formula; symmetry; case; theory; remark; formation energy per atom [eV/atom]
Li3PS4; I-42m; -; GGA-PBE; -; -0.94
ZrGeO4; I-4m2; -; GGA-PBE; doubtful: it includes the strain energy of another functional's geometry; -2.41
Al2SeS; P-3m1; ultrathin sheet, 1 layer thick; PET-OMAD-S+D3(BJ) (machine-learned potential); -; -0.66
HfZrC2; R-3m; -; GGA-PBE; doubtful: it includes the strain energy of another functional's geometry; -1.00